Crystal; System; Method; Remark; Shortest B–F bond length [Å]; Length of the longest boron–fluorine bond [Å]; B–O bond length to the surface [Å]; Height above the topmost non-hydrogen atom of the adsorbate-free surface [Å]
OH-terminated amorphous SiO2 (4.1 OH nm⁻²); "B atom (in BF2; bonded to 2 F, and to O of the surface) of reacted BF3 (split into BF2 (on O) and F (on Si)), areal coverage of 0.69 per square nanometer"; r2SCAN+rVV10; "one small patch, and a learned potential made the glass; the surface is metastable, as it has a lower form; other products may be lower"; 1.32; 1.33; 1.35; -0.9
hydroxylated m-HfO2(-111) with terminal and bridging OH coverages of 2.3 and 2.3 nm⁻²; B atom (bonded to 3 F, and to O of the surface) of intact adsorbed BF3, areal coverage of 0.76 per square nanometer; r2SCAN+rVV10; -; 1.34; 1.46; 1.45; 0.4
bare amorphous InGaZnO4; B atom (bonded to 3 F, and to O of the surface) of intact adsorbed BF3, coverage 0.86 per nm²; r2SCAN+rVV10; one small patch, and a learned potential made the glass; 1.34; 1.54; 1.49; 0.7